Computed values

- Mg-Li compound MgLi3 [Pm-3m, cubic], Hg atom occupying a Li lattice site (Hg_{Li}), sublattice concentration 1/24: DFT (PBEsol) (remark: doubtful) substitution energy -1.10 eV
- WZnAl2 [I-4m2]: DFT (PBEsol) V/N 14.4 A^3/atom
- Nb-W-Zn compound Nb14WZn [P4/mmm, tetragonal]: optB88-vdW DOS near EF (about ±0.4 eV) 1.066 states/eV per atom
- SnGeS2Se2 [Cm]: r²SCAN+SOC (remark: doubtful: differences from other cells or methods may come from unequal k-meshes, smearings or other settings) directional harmonic mean hole mass ⟨1/mh*⟩⁻¹ 0.542 m_0
- Sc10Sb3Te3 [P-62m, hexagonal], Cl atom occupying a Te lattice site (Cl_{Te}), sublattice concentration 1/6: OFR2 substitution energy 0.98 eV
- BaPdGe2 [R-3m]: hybrid DFT (HSE06) DOS near EF (about ±0.2 eV) 0.302 states/eV per atom, mean carrier speed at the Fermi energy 6.507 10⁵ m/s
- RbKSe5 [Cm], (010) surface, 21.0 Å film: DFT (LDA) (remark: doubtful: it includes the strain energy of another functional's geometry) surface energy γ 0.41 J/m²
- manganese bismuth oxide MnBiO4, (110) surface slab, ~8 Å thick, indexed on the ordered crystal's axes: DFT (LDA) magnetic moment per atom 0.33 μB/atom
- Ca-Zn-Sn compound CaZn2Sn2 [I4/mmm, tetragonal], (100)-oriented surface, film thickness 6.7 Å: DFT (PBEsol) DOS near EF (about ±0.2 eV) 0.550 states/eV per atom
- Al4NP3(11-20) slab [R3m, rhombohedral], film thickness 7.4 Å: BEEF-vdW ionization energy 5.95 eV
- calcium lanthanum palladium arsenide CaLaPd5As2 [P4/mmm, tetragonal], neutral Pd vacancy (V_{Pd}) (12-fold site), 36 atoms per supercell: r²SCAN+D3(BJ) DOS near EF (about ±0.4 eV) 0.337 states/eV per atom
- Mg2SiO4 (magnesium orthosilicate) [Cmc2_1, orthorhombic], H atom occupying an O lattice site (H_{O}) (site 1 of 4), sublattice concentration 1/24: r²SCAN+D3(BJ) calculated widest band gap in the vicinity of the Fermi level 4.086 eV, calculated E_LUMO − E_HOMO 1.275 eV; vs experiment: undoped Mg2SiO4 (forsterite, Pnma): band gap 8.7 eV (300 K, normal-incidence specular reflectance)